Within MEAM (force field), CoCu [No. 12] (uniaxially strained by +1.6% along [100]) is found to have an energy relative to the unstrained structure of 1.642 meV per atom and a uniaxial normal stress (compression negative) of 2.715 GPa.